Computed values

Within r²SCAN+rVV10, orthorhombic Ba$_{3}$SnBr$_{2}$ (Immm, no. 71) is found to have a N(E$_{F}$) including spin-orbit coupling of 0.15 per eV per atom.
NiIr2O6 (P321) was studied in r²SCAN+U, where its N(E$_{F}$) including spin-orbit coupling equals 0.61 per eV per atom.
Within r²SCAN+rVV10, Nd3TiSb5 (P63/mcm) is found to have a N(E$_{F}$) including spin-orbit coupling of 0.35 per eV per atom.
orthorhombic Th$_{5}$Os$_{2}$Au$_{2}$ (Cmce, no. 64) was studied in r2SCAN, where its N(E$_{F}$) including spin-orbit coupling equals 0.81 per eV per atom.
monoclinic Co$_{4}$Ni$_{2}$Ir$_{3}$ (C2/m, no. 12) was studied in r2SCAN, where its N(E$_{F}$) including spin-orbit coupling equals 1.03 per eV per atom and its atomization energy per atom with SOC equals 5.16 eV atom⁻¹.
Within r2SCAN, tetragonal RhPtIn$_{2}$ (P4/mmm, no. 123) is found to have a N(E$_{F}$) including spin-orbit coupling of 0.37 per eV per atom.
CuAu6In (P4/mmm) was studied in r2SCAN, where its N(E$_{F}$) including spin-orbit coupling equals 0.32 per eV per atom.
tetragonal CoNi$_{2}$PtN (P4/mmm, no. 123) was studied in r2SCAN, where its N(E$_{F}$) including spin-orbit coupling equals 0.83 per eV per atom and its atomization energy per atom with SOC equals 4.76 eV atom⁻¹.
monoclinic Rh$_{2}$Pt$_{4}$Sb (C2/m, no. 12) was studied in r2SCAN, where its N(E$_{F}$) including spin-orbit coupling equals 0.99 per eV per atom.
Within r²SCAN+U, NiMnSbO6 (P-31c) is found to have a N(E$_{F}$) including spin-orbit coupling of 0.41 per eV per atom.
Within r²SCAN+rVV10, monoclinic Ba$_{2}$SrSn$_{2}$Sb$_{4}$ (C2/m, no. 12) is found to have a N(E$_{F}$) including spin-orbit coupling of 0.31 per eV per atom.
Within r2SCAN, monoclinic Hf$_{3}$NiPd$_{3}$As$_{4}$ (Pm, no. 6) is found to have a N(E$_{F}$) including spin-orbit coupling of 0.09 per eV per atom.
Within r²SCAN+rVV10, CsTlPo2 (I4/mcm) is found to have a N(E$_{F}$) including spin-orbit coupling of 0.09 per eV per atom.
rhombohedral SnBiSb$_{2}$ (R$\bar{3}$m, no. 166) was studied in r²SCAN+rVV10, where its N(E$_{F}$) including spin-orbit coupling equals 0.59 per eV per atom.
monoclinic Pt$_{5}$Ge (C2/m, no. 12) was studied in r2SCAN, where its N(E$_{F}$) including spin-orbit coupling equals 0.64 per eV per atom.
Ca2CuSn3 (Pmm2) was studied in r2SCAN, where its N(E$_{F}$) including spin-orbit coupling equals 0.29 per eV per atom.
trigonal Ta$_{4}$Ga$_{2}$CN (P$\bar{3}$m1, no. 164) was studied in r2SCAN, where its N(E$_{F}$) including spin-orbit coupling equals 0.31 per eV per atom.
Within r2SCAN, monoclinic Rh$_{4}$Sn$_{3}$As (Pm, no. 6) is found to have a N(E$_{F}$) including spin-orbit coupling of 0.48 per eV per atom.
Within r2SCAN, trigonal HfNiCuIn (P$\bar{3}$m1, no. 164) is found to have a N(E$_{F}$) including spin-orbit coupling of 0.51 per eV per atom.
monoclinic Ba$_{3}$Zn$_{2}$Sb$_{4}$ (C2/m, no. 12) was studied in r²SCAN+rVV10, where its N(E$_{F}$) including spin-orbit coupling equals 0.33 per eV per atom.
Within r2SCAN, tetragonal Ti$_{5}$MoBi$_{2}$ (I4/mmm, no. 139) is found to have a N(E$_{F}$) including spin-orbit coupling of 0.94 per eV per atom.
hexagonal YMgPt$_{2}$P$_{2}$ (P6$_{3}$/mmc, no. 194) was studied in r2SCAN, where its N(E$_{F}$) including spin-orbit coupling equals 0.30 per eV per atom and its atomization energy per atom with SOC equals 4.98 eV atom⁻¹.
Within r²SCAN+rVV10, tetragonal Ba$_{2}$IrBiN (P4/mmm, no. 123) is found to have a N(E$_{F}$) including spin-orbit coupling of 0.26 per eV per atom.
Within r2SCAN, cubic ZrNiIrSn (F$\bar{4}$3m, no. 216) is found to have a N(E$_{F}$) including spin-orbit coupling of 0.74 per eV per atom.
MgPt3In2 (P2/m) was studied in r2SCAN, where its N(E$_{F}$) including spin-orbit coupling equals 0.28 per eV per atom.
La4BiAs3 (Pmmm) was studied in r²SCAN+rVV10, where its N(E$_{F}$) including spin-orbit coupling equals 0.07 per eV per atom.
Within r2SCAN, orthorhombic Ti$_{4}$NbIr$_{3}$ (Pmmm, no. 47) is found to have a N(E$_{F}$) including spin-orbit coupling of 0.59 per eV per atom and an atomization energy per atom with SOC of 6.29 eV atom⁻¹.
Within r2SCAN, tetragonal YNb$_{2}$Ir$_{2}$ (I4/mmm, no. 139) is found to have a N(E$_{F}$) including spin-orbit coupling of 0.65 per eV per atom and an atomization energy per atom with SOC of 6.56 eV atom⁻¹.
Within r2SCAN, Ba6Pt2S (R-3) is found to have a N(E$_{F}$) including spin-orbit coupling of 0.75 per eV per atom.
monoclinic Na$_{2}$TlNiO$_{4}$ (P2/m, no. 10) was studied in r²SCAN+U, where its N(E$_{F}$) including spin-orbit coupling equals 0.04 per eV per atom.
monoclinic TlEuOs$_{2}$O$_{8}$ (C2/c, no. 15) was studied in r2SCAN, where its N(E$_{F}$) including spin-orbit coupling equals 0.45 per eV per atom.
LaRuIrGa2 (I-4m2) was studied in r2SCAN, where its N(E$_{F}$) including spin-orbit coupling equals 0.32 per eV per atom.